{"formula": "interstitial Cl in amorphous In-Zn oxide (In:Zn = 1:1)", "case": "mean over sites", "xc": "HISS + transition-state theory with r2SCAN prefactors", "remark": "a learned potential made the glass; not checked against measurements; a lower hop is often missed; one hop doesn't show how mobile it is", "decimal logarithm of the per-second rate for Cl hopping to another site over the lowest barrier, charge -1, at 100 °C": -5.0, "decimal logarithm of the per-second rate for Cl hopping to another site over the lowest barrier, charge -1, at 250 °C": 0.1, "decimal logarithm of the per-second rate for Cl hopping to another site over the lowest barrier, charge -1, at 400 °C": 2.9}
{"formula": "amorphous oxide of In and Ga in the atomic ratio 1:2", "case": "O atom (bonded to 2 In and 1 Ga; 2.75 Å from the defect) at an O vacancy holding one H (charge +1; as H on metal; the missing O was bonded to 2 In and 1 Ga; nearest metals Ga at 1.7 Å, In at 2.1 Å, In at 2.3 Å, Ga at 3.4 Å and Ga at 3.5 Å)", "xc": "DFT-r2SCAN", "remark": "such values missed their lab check; a learned potential made the glass", "¹⁷O C_Q [MHz]": 5.94, "quadrupolar asymmetry": 0.42}
{"formula": "decomposition of adsorbed SiH3N(CH3)2 to adsorbed SiH2N(CH3)2 and adsorbed H on silicon-terminated tetragonal MoSi2(112) with 16.9 extra silicon atoms preadsorbed per square nanometer", "case": "surface cell area 1.24 nm²", "xc": "optB88-vdW//rev-vdW-DF2", "remark": "the same calculation in rev-vdW-DF2 missed its lab check on clean surfaces' barriers; the layer has a lower arrangement that the search missed; the surface itself rearranges; the layer rearranges into a lower form than its reference", "transition-state energy referenced to the vapour-phase reactant [eV]": -0.24}
{"formula": "bare monoclinic ZrO2(-111)", "case": "C atom (in C5HF6O2; bonded to O and 2 C; one of 2 alike) of reacted hexafluoroacetylacetone (enol) (split into C5HF6O2 (on Zr) and H (on O)), coverage 0.75 per nm²", "xc": "PBEsol ΔSCF on r2SCAN+rVV10 geometries", "remark": "not checked against measurements; other products may be lower; less sure, as electrons probably drifted into a level that the hole pulls down", "core-level C 1s binding-energy shift (relative to C bonded to O and 2 C in gaseous Hhfac, a mean over 2 such atoms) [eV]": -1.52}
{"formula": "gas-phase dissociative electron attachment e⁻ + SeCl(NHtBu) → Se(NHtBu) + Cl⁻", "xc": "ωB97M-V//ωB97X-D3(BJ)", "remark": "not checked against measurements", "minimum energy thermochemically required for the reaction at 0 K [eV]": -1.04}
{"formula": "decomposition of adsorbed Mo(NH)(PF3)2 to adsorbed Mo(NH)(PF3) and PF3 over the Mo/N-terminated (001) surface of β-Mo2N", "xc": "harmonic transition-state theory on r2SCAN+rVV10//rev-vdW-DF2", "remark": "the same calculation in rev-vdW-DF2 missed its lab check on barriers; only an estimate, as no saddle converged", "log10(kf/s⁻¹) at 200 °C": 7.8, "log10(kf/s⁻¹) at 300 °C": 8.7, "log10(kf/s⁻¹) at 400 °C": 9.3, "300 °C reverse rate constant per site at unit coverages, log10(k/s⁻¹)": 7.8}
{"formula": "atomic I on MeCp/Ru(0001) (1.9 MeCp per nm²)", "case": "surface cell area 1.59 nm²", "xc": "r2SCAN+rVV10//rev-vdW-DF2", "remark": "the same calculation in rev-vdW-DF2 missed its lab check on clean surfaces", "ΔE_ads (negative for stable adsorption) [eV]": -3.89}
{"formula": "gaseous Al(SH)2", "case": "name: bis(sulfanyl)aluminium", "xc": "binary-encounter-Bethe (BEB) theory on G0W0 levels//ωB97X-D3(BJ)", "remark": "not checked against measurements", "total electron ionization cross section at 70 eV [Å²]": 12.0, "total electron ionization cross section at 100 eV [Å²]": 11.0, "total electron ionization cross section at 200 eV [Å²]": 7.97, "total electron ionization cross section at 500 eV [Å²]": 4.37, "total electron ionization cross section at 1000 eV [Å²]": 2.57}